Crystal	Case	Theory	Mean distance to the nearest neighbour [Å]	Shortest distance from In to its first shell of neighbours [Å]	Longest distance from In to its first shell of neighbours [Å]
delafossite AgInO₂	uniaxial [112̄0] strain of +2%, laterally clamped	GGA-PBEsol	2.099	2.175	2.192